DFT results

When the band of the Si-O stretch of OH bonded to Si (mixed with the bend of OH bonded to Si; motion of the slab's own bonds; the higher in wavenumber of 2 such; 4 modes per cell) at the reacting site after the step O-H* + Si(nPr)(OMe)3 → O-Si(nPr)(OMe)2* + MeOH on alpha-cristobalite SiO₂ (101) surface carrying 4.9 × 10¹⁴ single silanols/cm² (1.6 nm² supercell) is calculated with r2SCAN+rVV10 (remark: not checked against measurements; the product may have lower forms), the IIR per cell (E ⊥ surface) is 190 km/mol.